Computed values

Cd2Si7P7Te2 (space group P-3) was studied in r²SCAN+rVV10, where its calculated band-gap energy equals 0.73 eV.

Li₂BaSrP₂ (space group P-3m1) was studied in DFT-HSE06, where its calculated band-gap energy equals 1.68 eV.

Na₃MoO₃N (space group Pmn2₁) was studied in DFT-r2SCAN, where its calculated band-gap energy equals 4.16 eV.

PbEu₂SnTe₄ (space group P4/mmm) was studied in DFT-r2SCAN, where its calculated band-gap energy equals 0.06 eV.

Within DFT-HSE06, weissbergite (thallium antimony disulfide) is found to have a calculated band-gap energy of 1.88 eV. When it is measured, the band gap is 1.54 eV (300 K, indirect, electroabsorption).

Within DFT-r2SCAN, Nb2ZnC (space group P63/mmc) is found to have a calculated band-gap energy of 0.00 eV.

Within DFT-HSE06, Na2CdO2 (space group Pccn) is found to have a calculated band-gap energy of 2.24 eV.

Within DFT-HSE06, CsYHgSe3 (space group Cmcm) is found to have a calculated band-gap energy of 2.36 eV. When it is measured, the band gap is 2.54 eV (orthorhombic, single crystal, (001) face, measured on (001) crystal face).

Rb₃CdF₅ (space group P4/mmm) (start: r²SCAN) was studied in GW (G0W0@r²SCAN), where its calculated band-gap energy equals 7.57 eV.

PdIF (space group I4mm) was studied in DFT-HSE06, where its calculated band-gap energy equals 1.11 eV.

RbNaHfO₃ (space group Cmcm) was studied in r²SCANh, where its calculated band-gap energy equals 3.48 eV.

Ca3(CN2)Te2 (space group C2/m) was studied in DD-RSH-CAM with spin-orbit coupling, where its calculated band-gap energy equals 3.50 eV.

Li₂(BF₄)F (space group I4₁/amd) was studied in GW (G0W0@r²SCAN), where its calculated band-gap energy equals 13.27 eV.

Within DFT-HSE06, BaZr(PO₄)₂ (space group P-3m1) is found to have a calculated band-gap energy of 5.68 eV.

barium iron molybdenum oxide (space group I4/mmm) was studied in DFT-r2SCAN, where its calculated band-gap energy equals 0.00 eV.

Within DFT-HSE06, CsLaSnSe4 (space group P21) is found to have a calculated band-gap energy of 2.57 eV.

Sr₃Mo₂O₅I₂ (space group I4/mmm) was studied in DFT-HSE06, where its calculated band-gap energy equals 2.06 eV.

Within r²SCAN+U, NiMn2O4 (space group Imma) is found to have a calculated band-gap energy of 0.55 eV.

Within DFT-HSE06, Cs2AgCuO2 (space group Fmmm) is found to have a calculated band-gap energy of 2.58 eV.

Within DFT-PBE, Ag₂BaSiTe₄ (space group I-42m) is found to have a calculated band-gap energy of 0.15 eV.

Within HSE06 with spin-orbit coupling, Ba₂PbTiO₆ (space group Fm-3m) is found to have a calculated band-gap energy of 3.10 eV.

Cs₂Po (space group Pnma) was studied in r²SCAN+rVV10, where its calculated band-gap energy equals 1.82 eV.

LiNbN2 (space group P63/mmc) was studied in DFT-r2SCAN, where its calculated band-gap energy equals 0.90 eV.

Cs₃NiO₂(O₂)₂ (space group P-1) was studied in DFT-r2SCAN, where its calculated band-gap energy equals 0.39 eV.

Within DFT-HSE06, hafnium zirconate (space group P2₁/m) is found to have a calculated band-gap energy of 4.68 eV.

Within DFT-HSE06, potassium acid fluoride (space group Cmc2₁) is found to have a calculated band-gap energy of 9.14 eV.

Within DFT-HSE06, Bi₃SbI₄ (space group Cm) is found to have a calculated band-gap energy of 1.26 eV.

Rb₂Ni₃Se₄ (space group Fmmm) was studied in GW (G0W0@r²SCAN), where its calculated band-gap energy equals 1.26 eV.

Li2MgTiO4 (space group Imm2) was studied in r²SCAN+U, where its calculated band-gap energy equals 2.52 eV.

Within DFT-r2SCAN, BaNiSe₂ (space group P4/nmm) is found to have a calculated band-gap energy of 0.00 eV.

yttrium oxide iodide (space group P4/nmm) was studied in DD-r²SCANH with spin-orbit coupling, where its calculated band-gap energy equals 5.02 eV.

disodium trithiocarbonate (space group C2/c) was studied in DFT-r2SCAN, where its calculated band-gap energy equals 1.74 eV.